- a-HfO₂ (6.7 OH/nm²), reaction [C6H4N3]* + Hf(NMe2)4 → NMe2* + [C6H4N3]Hf(NMe2)3* (Hf(NMe2)4 = tetrakis(dimethylamido)hafnium) at a full inhibitor layer of benzotriazole (bound by benzotriazole + OH* → C6H4N3* + H2O; 4.2 per nm²), in-plane cell area 1.19 nm², pressure of the gas 10 Pa: transition-state theory on ωB97M-V//r2SCAN+rVV10 (remark: not checked against measurements; a product has no bond to the surface, and might desorb; from a constrained structure, not a true saddle; one patch of a glass that a learned potential made; with estimated vibrations) log₁₀ of the net reaction rate per surface site (s⁻¹) at 150 °C, side reactions ignored -27.1, log₁₀ of the net reaction rate per surface site (s⁻¹) at 250 °C, side reactions ignored -23.4, log₁₀ of the net reaction rate per surface site (s⁻¹) at 350 °C, side reactions ignored -20.9
- pristine Cu(111), reaction Ru(tmm)(CO)3 → Ru(CO)3* + tmm* (Ru(tmm)(CO)3 = tricarbonyl(trimethylenemethane)ruthenium) at a full inhibitor layer of octylphosphonic acid (bound by OctPO3H2 → PC8H18O3* + ½ H2; 5.4 per nm²), in-plane cell area 1.48 nm², pressure of the gas 10 Pa: transition-state theory on r2SCAN+rVV10 (remark: not checked against measurements; a structure isn't fully relaxed; a surface atom is drawn up, over an unknown barrier; from a constrained structure, not a true saddle; its electronic state is in doubt; the final products' energy is unknown; the inhibitors move aside, over an unknown barrier; with estimated vibrations) log₁₀ of the net reaction rate per surface site (s⁻¹) at 150 °C, side reactions ignored -52.9, log₁₀ of the net reaction rate per surface site (s⁻¹) at 250 °C, side reactions ignored -42.9, log₁₀ of the net reaction rate per surface site (s⁻¹) at 350 °C, side reactions ignored -36.0
- pristine W(110), reaction MoCl5 → MoCl5* (between the inhibitors) at a full inhibitor layer of CF3C2H4SH (bound by CF3C2H4SH → C3H4SF3* + ½ H2; 6.1 per nm²), less one molecule per cell,, in-plane cell area 1.48 nm², pressure of the gas 10 Pa: transition-state theory on optB88-vdW//r2SCAN+rVV10 (remark: not checked against measurements; from a constrained structure, not a true saddle; the inhibitors move aside, over an unknown barrier; the reference layer relaxed to a lower form; the top may be a constrained point on the way into the layer; with estimated vibrations) log₁₀ of the net reaction rate per surface site (s⁻¹) at 250 °C, side reactions ignored -11.4, log₁₀ of the net reaction rate per surface site (s⁻¹) at 400 °C, side reactions ignored -9.1, log₁₀ of the net reaction rate per surface site (s⁻¹) at 550 °C, side reactions ignored -7.7
- NH₂-covered SiO₂(101) in the α-cristobalite phase with an areal density of 4.9 NH₂/nm², reaction N-H* + MoOCl4 → N-MoOCl3* + HCl, in-plane cell area 1.63 nm², pressure of the gas 10 Pa: transition-state theory on r2SCAN+rVV10 (remark: this method missed its lab check on sticking probabilities; the adsorbed by-product has given its proton to another atom; the slab has a lower form; the surface is metastable, as it has a lower form) log₁₀ of the net reaction rate per surface site (s⁻¹) at 150 °C, side reactions ignored 3.2, log₁₀ of the net reaction rate per surface site (s⁻¹) at 250 °C, side reactions ignored 2.7, log₁₀ of the net reaction rate per surface site (s⁻¹) at 350 °C, side reactions ignored 2.1, log₁₀ of the net reaction rate per surface site (s⁻¹) at 450 °C, side reactions ignored 1.6
- clean (100) surface of TiN, reaction [C8H17S]* + Ru(EtCp)2 → EtCp* + [C8H17S]Ru(EtCp) (Ru(EtCp)2 = bis(ethylcyclopentadienyl)ruthenium) at a full inhibitor layer of 1-octanethiol (bound by OctSH → C8H17S* + ½ H2; 5.6 per nm²), in-plane cell area 1.78 nm², pressure of the gas 10 Pa: transition-state theory on rev-vdW-DF2//r2SCAN+rVV10 (remark: not checked against measurements; from a constrained structure, not a true saddle; its electronic state is in doubt; the final products' energy is unknown; with estimated vibrations) log₁₀ of the net reaction rate per surface site (s⁻¹) at 150 °C, side reactions ignored -155.3, log₁₀ of the net reaction rate per surface site (s⁻¹) at 250 °C, side reactions ignored -125.8, log₁₀ of the net reaction rate per surface site (s⁻¹) at 350 °C, side reactions ignored -105.8
- pristine Ru(0001), reaction Ru(EtCp)(dmpd) → C14H19Ru* + H* (by C-H scission; Ru(EtCp)(dmpd) = (2,4-dimethylpentadienyl)(ethylcyclopentadienyl)ruthenium) at a full inhibitor layer of ethanol (bound by EtOH → C2H5O* + ½ H2; 5.7 per nm²), less one molecule per cell,, in-plane cell area 1.57 nm², pressure of the gas 10 Pa: transition-state theory on r2SCAN+rVV10 (remark: not checked against measurements; assumes that the H is carried off; the inhibitors move aside, over an unknown barrier; with estimated vibrations) log₁₀ of the net reaction rate per surface site (s⁻¹) at 150 °C, side reactions ignored -7.5, log₁₀ of the net reaction rate per surface site (s⁻¹) at 250 °C, side reactions ignored -6.3, log₁₀ of the net reaction rate per surface site (s⁻¹) at 350 °C, side reactions ignored -5.4
- amorphous Si₃N₄ with surface densities of 4.3 NH₂ and 4.3 NH per nm², reaction N-H* + Ru(EtCp)2 → N-Ru(EtCp)* + EtCpH (Ru(EtCp)2 = bis(ethylcyclopentadienyl)ruthenium) at a full inhibitor layer of octylphosphonic acid (bound by OctPO3H2 + NH2* → PC8H18O3* + NH3; 4.3 per nm²), in-plane cell area 1.16 nm², pressure of the gas 10 Pa: transition-state theory on r2SCAN+rVV10 (remark: not checked against measurements; from a constrained structure, not a true saddle; its edge-sharing tetrahedra may be unusually reactive; one patch of a glass that a learned potential made; other bonds change too; the final products' energy is unknown; the slab has a lower form; with estimated vibrations) log₁₀ of the net reaction rate per surface site (s⁻¹) at 150 °C, side reactions ignored -89.8, log₁₀ of the net reaction rate per surface site (s⁻¹) at 250 °C, side reactions ignored -72.9, log₁₀ of the net reaction rate per surface site (s⁻¹) at 350 °C, side reactions ignored -61.4